r²SCAN+U gives Mn15CrO32 (space group C2/m) a minimum manganese–oxygen bond distance d_min of 1.90 Å and a minimum chromium–oxygen bond distance d_min of 1.92 Å.
r²SCAN+rVV10 gives CsNaCdCl4 (space group P21/m) a minimum cadmium–chlorine bond distance d_min of 2.43 Å, a minimum sodium–chlorine bond distance d_min of 2.69 Å and a minimum cesium–chlorine bond distance d_min of 3.39 Å.
r²SCAN+rVV10 predicts that Sr3SiH2 (space group Cmcm) has a minimum strontium–hydrogen bond distance d_min of 2.39 Å and a minimum strontium–silicon bond distance d_min of 3.37 Å.
DFT (r2SCAN) gives Mn2Sr2O4Te (space group Pnma) a minimum manganese–oxygen bond distance d_min of 1.90 Å, a minimum strontium–oxygen bond distance d_min of 2.45 Å and a minimum manganese–tellurium bond distance d_min of 2.92 Å.
DFT (r2SCAN) gives Ag3LiCs2F12 (space group R-3) a minimum silver–fluorine bond distance d_min of 1.92 Å, a minimum lithium–fluorine bond distance d_min of 2.03 Å and a minimum cesium–fluorine bond distance d_min of 3.03 Å.
r²SCAN+rVV10 gives YAgCsCl5 (space group C2/c) a minimum silver–chlorine bond distance d_min of 2.59 Å, a minimum yttrium–chlorine bond distance d_min of 2.62 Å and a minimum cesium–chlorine bond distance d_min of 3.39 Å.
DFT (r2SCAN) gives AlZnCu2Y4 (space group R-3m) a minimum yttrium–zinc bond distance d_min of 3.01 Å, a minimum yttrium–copper bond distance d_min of 3.02 Å and a minimum yttrium–aluminum bond distance d_min of 3.09 Å.
DFT (r2SCAN) predicts that Ru2Zr3 (space group P4/mmm) has a minimum zirconium–ruthenium bond distance d_min of 2.82 Å and a nearest-neighbour Zr–Zr distance of 3.14 Å.
DFT (r2SCAN) predicts that PdZn2 (space group Cmm2) has a minimum palladium–zinc bond distance d_min of 2.54 Å and a nearest-neighbour Zn–Zn distance of 2.62 Å.
DFT (r2SCAN) predicts that Zr3Ga (space group Pm-3m) has a minimum zirconium–gallium bond distance d_min of 3.07 Å and a nearest-neighbour Zr–Zr distance of 3.07 Å.
DFT (r2SCAN) gives Ga3ZnAu4La2 (space group P-4m2) a minimum gold–gallium bond distance d_min of 2.52 Å, a minimum gold–zinc bond distance d_min of 2.60 Å and a minimum lanthanum–gold bond distance d_min of 3.40 Å.
DFT (r2SCAN) gives Al7Ag2Sr3 (space group R-3m) a minimum silver–aluminum bond distance d_min of 2.71 Å, a nearest-neighbour Al–Al distance of 2.84 Å, a minimum strontium–silver bond distance d_min of 3.33 Å and a minimum strontium–aluminum bond distance d_min of 3.36 Å.
r²SCAN+rVV10 predicts that C4H7ClN2Na2O4S (space group Imma) has a minimum hydrogen–chlorine bond distance d_min of 2.21 Å and a minimum sodium–oxygen bond distance d_min of 2.35 Å.
DFT (r2SCAN) predicts that PtNiCo2 (space group I-4m2) has a nearest-neighbour Co–Co distance of 2.55 Å, a minimum cobalt–nickel bond distance d_min of 2.55 Å and a minimum cobalt–platinum bond distance d_min of 2.55 Å.
DFT (r2SCAN) gives GaZnY2 (space group Fm-3m) a minimum yttrium–gallium bond distance d_min of 3.08 Å and a minimum yttrium–zinc bond distance d_min of 3.08 Å.
DFT (r2SCAN) predicts that AcCmZr2O7 (space group Imma) has a minimum zirconium–oxygen bond distance d_min of 2.10 Å, a minimum Cm–O interatomic distance of 2.28 Å and a minimum actinium–oxygen bond distance d_min of 2.42 Å.
DFT (r2SCAN) gives ScCuCaTeSe2 (space group Cmcm) a minimum copper–selenium bond distance d_min of 2.41 Å, a minimum copper–tellurium bond distance d_min of 2.58 Å, a minimum scandium–selenium bond distance d_min of 2.74 Å and a minimum calcium–selenium bond distance d_min of 3.01 Å.
DFT (r2SCAN) gives Pt6NiV (space group P4/mmm) a nearest-neighbour Pt–Pt distance of 2.72 Å, a minimum vanadium–platinum bond distance d_min of 2.72 Å and a minimum nickel–platinum bond distance d_min of 2.74 Å.
DFT (r2SCAN) gives Ta2Y2C3 (space group C2/m) a minimum tantalum–carbon bond distance d_min of 2.12 Å and a minimum yttrium–carbon bond distance d_min of 2.50 Å.
DFT (r2SCAN) gives Rh3Sc7 (space group P63mc) a minimum scandium–rhodium bond distance d_min of 2.64 Å.
r²SCAN+U gives VAlO3 (space group P21/m) a minimum aluminum–oxygen bond distance d_min of 1.76 Å and a minimum vanadium–oxygen bond distance d_min of 2.02 Å.
DFT (r2SCAN) predicts that Ir9Co2Fe (space group P4/mmm) has a minimum cobalt–iridium bond distance d_min of 2.67 Å, a nearest-neighbour Ir–Ir distance of 2.67 Å and a minimum iron–iridium bond distance d_min of 2.69 Å.
DFT (r2SCAN) gives Tl2P2S6 (space group Immm) a minimum phosphorus–sulfur bond distance d_min of 1.98 Å and a minimum thallium–sulfur bond distance d_min of 3.36 Å.
DFT (r2SCAN) predicts that AlPdNiMn (space group F-43m) has a minimum manganese–palladium bond distance d_min of 2.59 Å and a minimum nickel–aluminum bond distance d_min of 2.59 Å.